Calculations on Hf on Ge's site in zinc-blende GeSi (F-43m) (with the pure elements as reservoirs) with rev-vdW-DF2 with HSE06 band edges (remark: not checked against measurements) yield a defect formation enthalpy with the Fermi energy at midgap of 2.34 eV and a defect charge state q (E_F at midgap) of 0.00 e.